Simulation summary

orthorhombic Hf3Sc3Rh4In6 (space group Amm2) / DFT (PBEsol) / density of states within about 0.4 eV of the Fermi level 0.557 states/eV per atom
orthorhombic MgSc6Cu5 (010) surface (space group Cmmm), 20.8 Å film / BEEF-vdW / work function 3.59 eV
Cr8Ru5, slab model of the (10-11) surface, about 8 Å thick / HSE06 hybrid DFT / density of states within about 0.2 eV of the Fermi level 0.722 states/eV per atom
orthorhombic Pb2FeTaO6 (space group Amm2), V_O^0 (next to 1 Fe and 1 Ta), 30-atom cell, from the pure elements / HSE06 hybrid DFT (remark: not the ground state; doubtful: it includes the strain energy of another functional's geometry) / formation energy 4.48 eV